First-principles data

Task: estimate the rev-vdW-DF2//r2SCAN+rVV10 result for the ligand transfer F* + HI → I* + HF, which hands I to a top Li atom (originally bonded to 5 F) on LiF(100) (cell area 1.18 nm²) (remark: not checked against measurements).
Answer: pre-reaction adsorption energy, negative for a bound state -0.21 eV

Task: estimate the harmonic transition-state theory on r2SCAN+rVV10//rev-vdW-DF2 result for SiCl<sub>3</sub>N(C(CH<sub>3</sub>)(NCH(CH<sub>3</sub>)<sub>2</sub>))(CH(CH<sub>3</sub>)<sub>2</sub>)(a) → iPr-amd(a) + SiCl<sub>3</sub>(a) over NiSi(010) (Ni/Si-terminated, axes b < a < c) (iPr-amd: N,N'-diisopropylacetamidinate) (remark: the same calculation in rev-vdW-DF2 missed its lab check on barriers; a lower, chelated state may have been missed; the path may rise further; only an estimate, as no saddle converged).
Answer: log10(k<sub>1</sub>/s⁻¹), forward step, T = 200 °C 1.6, log10(k<sub>1</sub>/s⁻¹), forward step, T = 300 °C 3.5 and log10(k<sub>1</sub>/s⁻¹), forward step, T = 400 °C 4.8

Q: What does DFT (r2SCAN) give for the vacancy–Zr complex (V<sub>O</sub>–Zr<sub>Y</sub>) in bixbyite yttrium oxide (ground-state structure at each charge state q) (remark: not checked against measurements)?
A: The minimum eigenvalue of the elastic dipole tensor P(q = +1), electron chemical potential at the VBM (positive for a defect that expands the host) is -6.6 eV, the intermediate principal value of the force dipole tensor (elastic dipole, positive for dilation of the crystal) in the +1 charge state, E<sub>F</sub> at the valence band top is -5.1 eV and the largest elastic dipole eigenvalue at charge +1, Fermi energy at the valence-band maximum (positive if the lattice expands) is -3.5 eV.

Q: What does r2SCAN+rVV10 give for a surface O atom (bonded to H and 2 Al; donating an H bond to O; 1.3 Å below the adsorbate-free surface's top heavy atom) beside reacted acetylacetone (enol) (split into C5H7O2 (on Al) and H (on O)) on clean surface of Al<sub>2</sub>O<sub>3</sub> in the amorphous phase (surface coverage 0.90 nm⁻²) (remark: one small patch, and a learned potential made the glass; other products may be lower)?
A: The O–H bond length is 1.04 angstrom, the shortest O–Al bond length is 1.78 angstrom, the largest bonded O–Al distance is 1.79 angstrom and the d(H···O) of the donated H-bond is 1.52 angstrom.

Task: estimate the r2SCAN+rVV10 result for polar o-Hf<sub>0.5</sub>Zr<sub>0.5</sub>O<sub>2</sub> with 6.25% of the cations replaced by Sn (epitaxially strained to the (111) plane of the polar phase at 0% biaxial strain, in its own lowest-energy orientation, single Hf<sub>15</sub>Zr<sub>15</sub>Sn<sub>2</sub>O<sub>64</sub> SQS).
Answer: average AIM (Bader) charge of Sn 2.60 e, average AIM (Bader) charge of Hf 2.73 e, average AIM (Bader) charge of Zr 2.69 e and average AIM (Bader) charge of O -1.35 e

Task: estimate the r2SCAN+rVV10 on rev-vdW-DF2 geometries result for an ordered monolayer of the sulfonic acid C18H38O3S (R-SO3H → RSO3* + ½ H2, R = octadecyl) on pristine (111) facet of Au (packing density 3.92 molecules/nm², 2 per supercell) (remark: this kind of calculation missed its lab check; such changes were mostly too negative; without the herringbone reconstruction).
Answer: work function difference (coated minus uncoated) 0.04 eV

Q: What does r2SCAN on HSE06 geometries give for the vacancy–Ga complex (V<sub>O</sub>–Ga<sub>Zr</sub>) in monoclinic zirconia (P2<sub>1</sub>/c, no. 14) (charge -2, spin 1/2, on the O site with 3 Zr at a mean 2.09 Å, about C1 symmetry, nucleus: Ga with 2 O at 1.93 to 2.14 Å, part of the defect, 2.99 Å from the atom with the most spin)?
A: The ⁶⁹Ga quadrupole coupling constant is -49.2 MHz and the spin density integrated over the atom's Voronoi cell is 0.063 electrons.

Q: What does r2SCAN+rVV10 give for the reaction Si-C + CH3OH → Si-OCH3 + H-C of one molecule with one Si-C bond in organosilicate glass (SiCOH) with CH2 as a quarter of its bridges (modelled as Si32C16O48H32) (at one 1.88 Å bond picked as typical, with the attacked Si bonded to 2 O and 2 C, and the leaving C to 2 H and 2 Si at angles of 107°, 108° and 118° to the bond, with the molecule beside it, before it reacts) (remark: the glass is a bond-switching model)?
A: The d(Si–C) between the attacked and leaving atoms is 1.88 angstrom, the d(Si–O) between the attacked atom and the O from the molecule is 4.10 angstrom, the O–H distance (O from the molecule, H the transferred atom) is 0.97 angstrom and the leaving C–transferred H separation is 4.66 angstrom.